Within r2SCAN, NiCd (Fd-3m) is found to have a crystal density of 9.33 g/cc, a formation energy with respect to competing phases of 15 meV atom⁻¹, a cohesive energy (E$_{coh}$) of 2.87 eV per atom and a D(E$_F$) of 0.59 per eV per atom. ordered Hg$_{0.5}$Cd$_{0.25}$Zn$_{0.25}$Br$_2$ (R3m, No. 160) was studied in r2SCAN+rVV10, where its crystal density equals 6.00 g/cc, its formation energy with respect to competing phases equals 34 meV atom⁻¹ and its cohesive energy (E$_{coh}$) equals 2.11 eV per atom.